Simulation summary

Within PBEsol, a sheet of VOBrI is found to have an ionization potential of 5.59 eV.
Within HSE06@PBE, a sheet of GaS is found to have an ionization potential of 6.53 eV.
A sheet of HfS2 was studied in optB88-vdW, where its ionization potential equals 6.58 eV.
Within LDA, a sheet of SnSSe is found to have an ionization potential of 6.34 eV.
A sheet of PtSSe (-1.5% biaxial strain in its plane) was studied in r2SCAN, where its ionization potential equals 6.15 eV.
A sheet of MoSeTe was studied in PBEsol (remark: doubtful), where its ionization potential equals 5.54 eV.
Within WC, a sheet of Sn2SSe (remark: doubtful) is found to have an ionization potential of 4.42 eV.
A sheet of Zr2HfS6 was studied in PBE, where its ionization potential equals 6.33 eV.